amorphous InGaZnO4, Ga atom (bonded to 4 O; 3.16 Å from the defect) at an O vacancy (charge +2; the missing O was bonded to 2 In and 2 Zn; nearest metals Zn at 2.1 Å, In at 2.3 Å, In at 2.4 Å, Zn at 2.6 Å and Ga at 3.2 Å) by DFT (r2SCAN) (remark: not checked against measurements; a learned potential made the glass; without the cell's charged background, about 0.2 eV higher per unit of positive charge; with the core hole its sign may differ) => initial-state Ga 1s binding-energy shift (relative to its element's mean in the defect-free film) 0.27 eV, initial-state Ga 1s binding-energy shift (relative to the same atom without the defect) 0.47 eV